DFT results

MgAgSr₂ in Amm2 by MS-PBEl => density of states N(E) averaged over approximately EF ± 0.2 eV 0.753 states/eV per atom, average vF 4.546 10⁵ m/s